{"formula": "ZnHfN2", "sg": "R-3m", "xc": "M06", "theoretical energy band gap [eV]": 3.42}
{"formula": "Ti6AlSb2", "sg": "P-62m", "case": "on the lattice of Ti6SnSb2", "xc": "DFT-r2SCAN", "theoretical energy band gap [eV]": 0.00}
{"formula": "CaGeAs2", "sg": "I-42d", "xc": "DFT-HSE06", "theoretical energy band gap [eV]": 1.12}
{"formula": "La2Y3Ta2O12", "sg": "C2/m", "xc": "HISS+SOC", "remark": "doubtful: a missing or small moment may come from starting with too little spin, or none", "theoretical energy band gap [eV]": 0.00}
{"formula": "BeHF", "sg": "I2_12_12_1", "case": "-1% biaxial strain in the (100) plane", "xc": "MS1", "theoretical energy band gap [eV]": 7.10}
{"formula": "CuAl2Se3I", "sg": "Cm", "case": "at 2 GPa", "xc": "DFT-PBEsol", "theoretical energy band gap [eV]": 1.22}
{"formula": "CaMg3Au4", "sg": "P4/mmm", "xc": "BEEF-vdW", "theoretical energy band gap [eV]": 0.00}
{"formula": "Y6Sb3Te2Se", "sg": "C2/m", "xc": "LDA+SOC", "theoretical energy band gap [eV]": 0.00}